Computed values

Calculations on Ti3S2Se2Te2 (P3m1) with r2SCAN+D3(BJ) yield a density of 5.049 g/cm³, a mean distance to the nearest neighbour of 2.534 Å, a lattice constant a of 3.557 Å, a lattice constant c of 18.63 Å and a mean distance from the Ti site to its 6 nearest neighbours of 2.577 Å.
Calculations on In3Al2As5 (R3m) (at 1 GPa) with SevenNet-l3i5+D3(BJ) (machine-learned potential) yield a lowest optical phonon at the zone centre (negative if imaginary) of 31.80 cm⁻¹.
Calculations on RbPBr6 (C2/m) (-1.5% biaxial strain in the (001) plane) with DFT-HSE06 yield a longest distance from Br to its first shell of neighbours of 2.360 Å and a strain normal to the (001) plane of 0.626 %.
Calculations on Rb2LaBiSe4 (P2/m) with vdW-DF3-opt1 (remark: doubtful) yield a mean electron effective mass of 0.33 electron masses.
With SCAN, we obtain for MgHgZn2S4 (P3m1) a calculated smallest direct gap of 1.314 eV.
Calculations on Au2In2Sb (P-3m1) (-4.5% uniaxial strain along [11-20], other dimensions held) with PET-OMAD-S (machine-learned potential) yield a lowest optical phonon at the zone centre (negative if imaginary) of 57.29 cm⁻¹.
With DFT-PBEsol, we obtain for CuAuCdGeS3Te (P1) a lowest optical phonon at the zone centre (negative if imaginary) of 22.53 cm⁻¹.
Calculations on L12 Ag3In (+3.38% shear strain between [001] and [110]) with HISS (remark: without LO-TO splitting) yield a highest zone-center phonon frequency of 151 cm⁻¹.
With AM05, we obtain for cadmium(II) sulfide (P3121) a calculated band gap of 0.46 eV. When CdS (greenockite, P63mc) is measured, the band gap is 2.4 eV.
Calculations on NiAs-type niobium monosulfide (P63/mmc) (-3% biaxial strain in the (10-10) plane) with DFT-r2SCAN yield a density of states within about 0.2 eV of the Fermi level of 0.591 states/eV per atom, a mean Fermi velocity of 5.660 10⁵ m/s, an energy relative to the unstrained cell of 27.92 meV/atom and a mean in-plane stress, positive in tension of -9.966 GPa.
Calculations on Hg2MgZn3S6 (Cm) (+2.25% shear strain between [001] and [010]) with DFT-HSE06 yield a calculated smallest direct gap of 1.830 eV, an energy relative to the unstrained cell of 0.816 meV/atom and a shear stress of 0.520 GPa.
With DFT-r2SCAN, we obtain for Ti2Ru (I4/mmm) a density of states within about 0.2 eV of the Fermi level of 0.971 states/eV per atom, a mean Fermi velocity of 3.149 10⁵ m/s, a Drude plasma energy (mean over directions) of 4.534 eV, a Drude plasma energy (in the basal plane) of 5.127 eV, a Drude plasma energy (along c) of 3.017 eV and a resistivity times mean free path, ρλ (mean over directions) of 9.230 10⁻¹⁶ Ω m².